crystal, symmetry, case, method, remark, DOS within ~0.2 eV of EF [states/eV per atom]
Ba1 Ge2 Mg2, I4/mmm, "(100) surface, 9.2 Å film", HSE06 hybrid DFT, doubtful, 0.173
Hf3CoGe2, Pnma, "(001) surface, 5.1 Å film", DFT (PBEsol), -, 0.841